{"formula": "the reaction Hf(NH3)F2* → Hf(NH2)F2* + H* on Hf/N-terminated HfN(100)", "xc": "rev-vdW-DF2", "remark": "the barrier may be too low, as DFT didn't follow the whole path", "d(N–H) at the transition state for the bond being cleaved [Å]": 1.37, "abs(ν_imag) at the TS, rigid slab [cm^-1]": 1235, "net Bader charge of the adsorbate at the transition state [e]": -0.35, "ZPE correction to Ea,fwd [eV]": -0.17}